Computed values

Crystal  Symmetry  System  Theory  Remark  Result
NiAl2  I4/mmm  (100) surface, 4.0 Å film  HSE06  -  density of states within about 0.2 eV of the Fermi energy 0.479 states/eV per atom
Al2CoTi  R-3m  (11-20) surface plane, 4.1 Å thick layer  HSE06  -  density of states within about 0.2 eV of the Fermi energy 0.378 states/eV per atom; spin polarization near EF -14.90 %; maximum spin magnetic moment on a single atom 1.884 μ_B
Pt5Sn  Cmmm  (010) surface, 11.9 Å film  TM  -  density of states within about 0.2 eV of the Fermi energy 0.824 states/eV per atom
PtHf2Si2  P4/mbm  (100) surface plane, 9.5 Å thick layer  r2SCAN  -  density of states within about 0.2 eV of the Fermi energy 0.391 states/eV per atom
Co2ZnAl3  P4/mmm  -  N12  -  density of states within about 0.2 eV of the Fermi energy 0.465 states/eV per atom; spin polarization near EF 3.82 %; maximum spin magnetic moment on a single atom 0.353 μ_B
MoNb5  P4/mmm  (110) surface plane, 4.6 Å thick layer  HSE06  doubtful  density of states within about 0.2 eV of the Fermi energy 0.856 states/eV per atom
RhIr2  -  (001)-oriented slab, thickness of about 11 Å, with substitution of the outermost Rh by Co  PBEsol  -  density of states within about 0.2 eV of the Fermi energy 1.300 states/eV per atom; spin polarization near EF -10.40 %; maximum spin magnetic moment on a single atom 1.081 μ_B
chromium tetraphosphide  C2/c  (001) surface plane, 5.3 Å thick layer  vdW-DF2  -  density of states within about 0.2 eV of the Fermi energy 0.618 states/eV per atom
TiY8  I4/mmm  (101) surface plane, 8.8 Å thick layer  r2SCAN  -  density of states within about 0.2 eV of the Fermi energy 1.628 states/eV per atom
CuIr2Sr2Si3  Amm2  -  LDA  -  density of states within about 0.2 eV of the Fermi energy 0.469 states/eV per atom
Ca4Mg3  R-3  (11-20) surface, 14.9 Å film  r2SCAN  -  density of states within about 0.2 eV of the Fermi energy 0.924 states/eV per atom
L12 SnPt3  Pm-3m  -  PBEsol  -  density of states within about 0.2 eV of the Fermi energy 0.309 states/eV per atom; average Fermi velocity 3.112 10⁵ m/s
CoRu3Sc4  I4/mmm  (100) surface plane, 6.7 Å thick layer  HSE03  -  density of states within about 0.2 eV of the Fermi energy 0.560 states/eV per atom; spin polarization near EF 3.79 %; maximum spin magnetic moment on a single atom 1.813 μ_B
AgNiPt4  P4/mmm  -  r2SCAN  -  density of states within about 0.2 eV of the Fermi energy 0.730 states/eV per atom; spin polarization near EF -19.41 %; maximum spin magnetic moment on a single atom 1.071 μ_B
Ta3W2Mo  P4/mmm  -  SCAN+rVV10  -  density of states within about 0.2 eV of the Fermi energy 0.710 states/eV per atom
Hf2CoSi2  C2/m  -  PBEsol  -  density of states within about 0.2 eV of the Fermi energy 0.630 states/eV per atom; Voigt–Reuss–Hill shear modulus 102.5 GPa; Young's modulus (Voigt–Reuss–Hill average) 258.5 GPa; polycrystalline Poisson's ratio ν (Hill average) 0.261; polycrystalline longitudinal sound velocity 5.535 km s⁻¹; aggregate shear-wave velocity VS 3.148 km s⁻¹
YGe3  Cmcm  (100) surface plane, 8.0 Å thick layer  PBEsol  doubtful  density of states within about 0.2 eV of the Fermi energy 0.630 states/eV per atom
LaNiCuGa  R3m  (11-20) surface, 10.5 Å film  MS-B86bl  -  density of states within about 0.2 eV of the Fermi energy 0.796 states/eV per atom
Ru5V4Zr  P4/mmm  (110) surface plane, 6.3 Å thick layer  r2SCAN  -  density of states within about 0.2 eV of the Fermi energy 0.859 states/eV per atom
Al3CuNi2  P4/mmm  (110) surface plane, 8.2 Å thick layer  r2SCAN  doubtful  density of states within about 0.2 eV of the Fermi energy 0.374 states/eV per atom
CoRh4  I4/m  (110) surface plane, 8.3 Å thick layer  r²SCAN+rVV10  -  density of states within about 0.2 eV of the Fermi energy 1.386 states/eV per atom; spin polarization near EF -12.16 %; maximum spin magnetic moment on a single atom 2.298 μ_B
Au3Pd4Ta2  C2/m  (001) surface plane, 16.3 Å thick layer  r2SCAN  -  density of states within about 0.2 eV of the Fermi energy 0.440 states/eV per atom
LuCd  -  (110) film, about 13 Å thick, with Pd for the outermost Cd  HSE06  -  density of states within about 0.2 eV of the Fermi energy 0.510 states/eV per atom
Co2TiGe  Fm-3m  -  PBEsol  -  density of states within about 0.2 eV of the Fermi energy 0.423 states/eV per atom; average Fermi velocity 2.570 10⁵ m/s; spin polarization near EF 22.38 %; maximum spin magnetic moment on a single atom 1.006 μ_B